Calculated properties

1. titanium silicide (TiSi2) in No. 70, free-standing (111) nanofilm (thickness 0.87 nm), cell setting a shortest and c longest, 14 layers thick, Si termination top and bottom with the cut 0.28 Å above the next Si layer, ordered adsorbed F at 4.4 nm⁻² on the top side only, 300 K, current flowing along [1-10]: PBEsol on rescaled r²SCAN geometries (remark: not checked against measurements) ballistic conductance divided by width (Gb/W) 4.04 G₀/nm, ballistic conductance normalised to cross-sectional area 0.362 ×10¹⁵ S/m², ballistic conductance per unit area relative to bulk 0.580, electrical conductivity normalized to the bulk value for the same constant relaxation time 0.300
2. Pt-Al compound PtAl2 in No. 225, free-standing (110) nanofilm (thickness 0.21 nm), 1-atomic-layer slab, [1-10] transport direction, 300 K: PBEsol on rescaled r²SCAN geometries (remark: not checked against measurements) G_ball/W (ΔEF = -0.2 eV) 2.69 G₀/nm, G_ball/W (ΔEF = -0.1 eV) 3.06 G₀/nm, G_ball/W (ΔEF = +0.1 eV) 3.75 G₀/nm, G_ball/W (ΔEF = +0.2 eV) 4.11 G₀/nm
3. ruthenium silicide (RuSi) in No. 221, free-standing (110) nanofilm (thickness 1.44 nm), at 300 K, for charge transport in the [1-10] direction in a slab of 7 atomic planes: PBEsol on rescaled r²SCAN geometries (remark: not checked against measurements) ballistic conductance divided by width (Gb/W) 8.69 G₀/nm, ballistic conductance normalised to cross-sectional area 0.467 ×10¹⁵ S/m², ballistic conductance per unit area relative to bulk 1.04, electrical conductivity normalized to the bulk value for the same constant relaxation time 0.753
4. nickel silicide (NiSi) in No. 62, free-standing (001) nanofilm (thickness 1.11 nm), 16-atomic-layer slab, both surfaces Si-terminated, unrelaxed spacing of 0.59 Å to the subsurface Ni layer, ordered Cl adlayer (5.9 atoms/nm²) on the top surface, T = 300 K, transport along [100]: PBEsol on rescaled r²SCAN geometries (remark: not checked against measurements) G_ball/W (ΔEF = -0.2 eV) 5.59 G₀/nm, G_ball/W (ΔEF = -0.1 eV) 5.98 G₀/nm, G_ball/W (ΔEF = +0.1 eV) 6.74 G₀/nm, G_ball/W (ΔEF = +0.2 eV) 7.00 G₀/nm
5. Al-Ir compound Al3Ir in No. 194, free-standing (11-20) nanofilm (thickness 0.64 nm), at 300 K, for charge transport in the [1-100] direction in a slab of 3 atomic planes: PBEsol on rescaled r²SCAN geometries (remark: not checked against measurements) ballistic conductance divided by width (Gb/W) 4.72 G₀/nm, ballistic conductance normalised to cross-sectional area 0.572 ×10¹⁵ S/m², ballistic conductance per unit area relative to bulk 2.16, electrical conductivity normalized to the bulk value for the same constant relaxation time 1.70
6. tantalum silicide (TaSi2) in No. 180, free-standing (0001) nanofilm (thickness 0.87 nm), at 300 K, for charge transport in the [10-10] direction in a slab of 4 atomic planes: PBEsol + non-self-consistent spin-orbit coupling on rescaled r²SCAN geometries (remark: not checked against measurements) G_ball/W (ΔEF = -0.2 eV) 5.96 G₀/nm, G_ball/W (ΔEF = -0.1 eV) 6.01 G₀/nm, G_ball/W (ΔEF = +0.1 eV) 5.97 G₀/nm, G_ball/W (ΔEF = +0.2 eV) 5.84 G₀/nm
7. tantalum nitride (Ta2N) in No. 164, free-standing (01-11) nanofilm (thickness 1.17 nm), 15 atomic planes, Ta termination top and bottom, bulk-truncated d12(Ta–N) = 0.18 Å, 300 K, I ∥ [11-2-3]: RPBE on rescaled r²SCAN geometries (remark: not checked against measurements) ballistic conductance divided by width (Gb/W) 8.59 G₀/nm, ballistic conductance normalised to cross-sectional area 0.564 ×10¹⁵ S/m², ballistic conductance per unit area relative to bulk 0.673, electrical conductivity normalized to the bulk value for the same constant relaxation time 0.363
8. Pd2Al3 in P-3m1, free-standing 0.52 nm thick (0001) film, 5 atomic layers, both faces Al-terminated and cut 1.02 Å above the next Pd layer, 300 K, current along [11-20]: r²SCAN (remark: not checked against measurements) ballistic conductance divided by width (Gb/W) 4.65 G₀/nm, ballistic conductance normalised to cross-sectional area 0.699 ×10¹⁵ S/m², ballistic conductance per unit area relative to bulk 1.30, electrical conductivity normalized to the bulk value for the same constant relaxation time 1.27
9. Os-Al compound Os2Al3 in No. 139, free-standing (110) nanofilm (thickness 1.32 nm), at 300 K, for charge transport in the [1-10] direction in a slab of 6 atomic planes: RPBE on rescaled r²SCAN geometries (remark: not checked against measurements) ballistic conductance divided by width (Gb/W) 9.45 G₀/nm, ballistic conductance normalised to cross-sectional area 0.549 ×10¹⁵ S/m², ballistic conductance per unit area relative to bulk 0.985, electrical conductivity normalized to the bulk value for the same constant relaxation time 0.568
10. Re in P63/mmc, free-standing 3.11 nm thick (10-10) film, 26 atomic layers, both faces Re-terminated and cut 0.80 Å above the next layer, 300 K, current along [0001]: RPBE on rescaled r²SCAN geometries (remark: not checked against measurements) G_ball/W (ΔEF = -0.2 eV) 46.4 G₀/nm, G_ball/W (ΔEF = -0.1 eV) 45.2 G₀/nm, G_ball/W (ΔEF = +0.1 eV) 44.8 G₀/nm, G_ball/W (ΔEF = +0.2 eV) 43.7 G₀/nm
11. Al3Zr in I4/mmm, free-standing 1.08 nm thick (001) film, D023 structure, 7 atomic layers, both faces Al-terminated and cut 2.14 Å above the next Al/Zr layer, 300 K, current along [010]: r²SCAN (remark: not checked against measurements) ballistic conductance divided by width (Gb/W) 7.77 G₀/nm, ballistic conductance normalised to cross-sectional area 0.559 ×10¹⁵ S/m², ballistic conductance per unit area relative to bulk 1.29, electrical conductivity normalized to the bulk value for the same constant relaxation time 1.19
12. tantalum nitride (TaN) in No. 187, free-standing (0001) nanofilm (thickness 1.3 nm), 9-atomic-layer slab, Ta termination on both surfaces, ordered H overlayer adsorbed on the upper one at a coverage of 6.7 atoms/nm², 300 K, current ∥ [11-20]: RPBE on rescaled r²SCAN geometries (remark: not checked against measurements; a slightly lower magnetic state may exist) ballistic conductance divided by width (Gb/W) 4.96 G₀/nm, ballistic conductance normalised to cross-sectional area 0.294 ×10¹⁵ S/m², ballistic conductance per unit area relative to bulk 7.10, electrical conductivity normalized to the bulk value for the same constant relaxation time 5.83
13. Au in No. 225, free-standing (111) nanofilm (thickness 1.19 nm), 5 atomic layers thick, top surface covered by an ordered nitrogen overlayer at 6.8 atoms nm⁻², T = 300 K, current ∥ [10-1]: RPBE on rescaled r²SCAN geometries (remark: not checked against measurements) G_ball/W (ΔEF = -0.2 eV) 8.27 G₀/nm, G_ball/W (ΔEF = -0.1 eV) 8.05 G₀/nm, G_ball/W (ΔEF = +0.1 eV) 7.81 G₀/nm, G_ball/W (ΔEF = +0.2 eV) 8.23 G₀/nm
14. titanium nitride (TiN) in No. 225, free-standing (100) nanofilm (thickness 1.06 nm), 5 atomic layers thick, top surface covered by an ordered fluorine overlayer at 5.6 atoms nm⁻², T = 300 K, current ∥ [011]: PBEsol on rescaled r²SCAN geometries (remark: not checked against measurements) G_ball/W (ΔEF = -0.2 eV) 13.1 G₀/nm, G_ball/W (ΔEF = -0.1 eV) 13.7 G₀/nm, G_ball/W (ΔEF = +0.1 eV) 16.2 G₀/nm, G_ball/W (ΔEF = +0.2 eV) 16.6 G₀/nm
15. Os-Al compound OsAl in No. 221, free-standing (111) nanofilm (thickness 1.12 nm), thickness 13 atomic layers, two Al-terminated surfaces, T = 300 K, I ∥ [1-21]: PBEsol on rescaled r²SCAN geometries (remark: not checked against measurements) G_ball/W (ΔEF = -0.2 eV) 12.0 G₀/nm, G_ball/W (ΔEF = -0.1 eV) 12.3 G₀/nm, G_ball/W (ΔEF = +0.1 eV) 10.1 G₀/nm, G_ball/W (ΔEF = +0.2 eV) 10.0 G₀/nm
16. Au-Al compound AuAl2 in No. 225, free-standing (100) nanofilm (thickness 1.1 nm), thickness 7 atomic layers, two Al-terminated surfaces, T = 300 K, I ∥ [011]: PBEsol + non-self-consistent spin-orbit coupling on rescaled r²SCAN geometries (remark: not checked against measurements) G_ball/W (ΔEF = -0.2 eV) 8.81 G₀/nm, G_ball/W (ΔEF = -0.1 eV) 9.47 G₀/nm, G_ball/W (ΔEF = +0.1 eV) 9.34 G₀/nm, G_ball/W (ΔEF = +0.2 eV) 8.94 G₀/nm
17. Sc-Al compound ScAl in No. 221, free-standing (110) nanofilm (thickness 4.06 nm), at 300 K, for charge transport in the [001] direction in a slab of 17 atomic planes: RPBE on rescaled r²SCAN geometries (remark: not checked against measurements) G_ball/W (ΔEF = -0.2 eV) 20.0 G₀/nm, G_ball/W (ΔEF = -0.1 eV) 19.3 G₀/nm, G_ball/W (ΔEF = +0.1 eV) 19.5 G₀/nm, G_ball/W (ΔEF = +0.2 eV) 21.5 G₀/nm
18. Ta in Im-3m, free-standing 2.96 nm thick (111) film, 31 atomic layers, 300 K, current along [10-1]: RPBE on rescaled r²SCAN geometries (remark: not checked against measurements; functionals differ widely on its moments) G_ball/W (ΔEF = -0.2 eV) 35.0 G₀/nm, G_ball/W (ΔEF = -0.1 eV) 31.5 G₀/nm, G_ball/W (ΔEF = +0.1 eV) 29.1 G₀/nm, G_ball/W (ΔEF = +0.2 eV) 26.3 G₀/nm
19. niobium arsenide (NbAs) in No. 109, free-standing (001) nanofilm (thickness 2.95 nm), 20 atomic layers thick, inequivalent surfaces, Nb-terminated top covered by an ordered nitrogen overlayer at 8.3 atoms nm⁻², T = 300 K, current ∥ the more conductive in-plane ⟨100⟩ axis: r²SCAN (remark: not checked against measurements) ballistic conductance divided by width (Gb/W) 8.15 G₀/nm, ballistic conductance normalised to cross-sectional area 0.214 ×10¹⁵ S/m², ballistic conductance per unit area relative to bulk 4.25, electrical conductivity normalized to the bulk value for the same constant relaxation time 3.57
20. hafnium silicide (HfSi2) in No. 63, free-standing (010) nanofilm (thickness 3.16 nm), 21 atomic planes, Si termination top and bottom, bulk-truncated d12(Si–Hf) = 2.10 Å, 300 K, I ∥ [100]: RPBE on rescaled r²SCAN geometries (remark: not checked against measurements) G_ball/W (ΔEF = -0.2 eV) 15.7 G₀/nm, G_ball/W (ΔEF = -0.1 eV) 15.6 G₀/nm, G_ball/W (ΔEF = +0.1 eV) 15.6 G₀/nm, G_ball/W (ΔEF = +0.2 eV) 18.1 G₀/nm
21. rhodium silicide (RhSi) in No. 62, free-standing (010) nanofilm (thickness 0.93 nm), at 300 K, for charge transport in the [001] direction in a slab of 6 atomic planes: RPBE on rescaled r²SCAN geometries (remark: not checked against measurements) ballistic conductance divided by width (Gb/W) 2.27 G₀/nm, ballistic conductance normalised to cross-sectional area 0.187 ×10¹⁵ S/m², ballistic conductance per unit area relative to bulk 0.824, electrical conductivity normalized to the bulk value for the same constant relaxation time 0.434
22. Ag in No. 225, free-standing (111) nanofilm (thickness 1.19 nm), 5 atomic layers thick, top surface covered by an ordered hydrogen overlayer at 6.9 atoms nm⁻², T = 300 K, current ∥ [1-21]: RPBE on rescaled r²SCAN geometries (remark: not checked against measurements) ballistic conductance divided by width (Gb/W) 9.85 G₀/nm, ballistic conductance normalised to cross-sectional area 0.628 ×10¹⁵ S/m², ballistic conductance per unit area relative to bulk 0.757, electrical conductivity normalized to the bulk value for the same constant relaxation time 0.555, ballistic conductance normalised by that of the bare film for the same transport direction 0.743
23. Pt-Al compound PtAl in No. 198, free-standing (100) nanofilm (thickness 1.22 nm), 10 atomic planes, top and bottom Al/Pt-terminated and truncated 0.92 Å above the next Al/Pt plane, ordered Cl adatoms on the top face at a coverage of 4.2 nm⁻², 300 K, in-plane transport along the less conducting <100> axis: r²SCAN (remark: not checked against measurements) ballistic conductance divided by width (Gb/W) 4.06 G₀/nm, ballistic conductance normalised to cross-sectional area 0.258 ×10¹⁵ S/m², ballistic conductance per unit area relative to bulk 1.27, electrical conductivity normalized to the bulk value for the same constant relaxation time 1.10, ballistic conductance normalised by that of the bare film for the same transport direction 0.827
24. Cu3Al in Pmmn, free-standing 0.89 nm thick (001) film, with the a axis shorter than b, 8 atomic layers, both faces Al/Cu-terminated and cut 0.77 Å above the next Cu layer, 300 K, current along [010]: PBEsol on rescaled r²SCAN geometries (remark: not checked against measurements) G_ball/W (ΔEF = -0.2 eV) 10.7 G₀/nm, G_ball/W (ΔEF = -0.1 eV) 9.85 G₀/nm, G_ball/W (ΔEF = +0.1 eV) 10.0 G₀/nm, G_ball/W (ΔEF = +0.2 eV) 10.8 G₀/nm